Computed values

Q: What does r2SCAN+U give for monoclinic BaMo2O14P4 [#15]?
A: The formation energy is -2.58 eV/atom.

Task: estimate the r2SCAN meta-GGA result for Mn4Fe3 [I4/mmm].
Answer: formation energy 0.04 eV/atom

Task: estimate the HSE06 hybrid DFT result for monoclinic CaNNa21O37Zr12 [#8].
Answer: formation energy -2.60 eV/atom

Task: estimate the r2SCAN+rVV10 result for monoclinic CuO3Sn [#14].
Answer: formation energy -1.45 eV/atom

Task: estimate the r2SCAN+rVV10 result for hexagonal Se3W [#193].
Answer: formation energy -0.13 eV/atom

Task: estimate the r2SCAN meta-GGA result for rhombohedral Bi3In3Li2 [#160].
Answer: formation energy -0.25 eV/atom

Task: estimate the r2SCAN meta-GGA result for hexagonal B3Zr [#194].
Answer: formation energy -0.40 eV/atom

Q: What does r2SCAN meta-GGA give for orthorhombic Si4Ta5 [#62]?
A: The formation energy is -0.52 eV/atom.